First-principles data

Rb2GeBr5Cl (space group #107) / r2SCAN+rVV10 / minimum Ge–Cl interatomic distance 2.31 Å / minimum Ge–Br interatomic distance 2.49 Å / minimum Rb–Br interatomic distance 3.64 Å
LaInS2 (space group #160) / r2SCAN+rVV10 / minimum La–S interatomic distance 2.83 Å / minimum In–S interatomic distance 3.10 Å